HSE06 gives an interstitial Li atom in hexagonal GaN a distance between Li and its nearest neighbor N in the +1 charge state of 1.94 Å. HSE06 gives an interstitial Li atom in wurtzite AlN (P63mc) a distance between Li and its nearest neighbor N in the +1 charge state of 1.93 Å. r²SCAN predicts that Li incorporated on the Si sublattice in beta-Si3N4 (P63/m) has a distance between Li and its nearest neighbor N in the -2 charge state of 1.86 Å, an off-centre displacement of the Li atom at charge -2 of 0.08 Å, a distance between Li and its nearest neighbor N in the -3 charge state of 1.89 Å and an off-centre displacement of the Li atom at charge -3 of 0.05 Å.